Calculated properties

MS-B86bl run on YHfSb in P4/nmm, neutral H interstitial, 24-atom cell, from the pure elements (remark: doubtful: it includes the strain energy of another functional's geometry) finished: ΔEf = -0.58 eV
r²SCAN run on Ga8P5As3 in P1, neutral P-on-As antisite (site 2 of 3), 32-atom cell, from the pure elements finished: ΔEf = -0.15 eV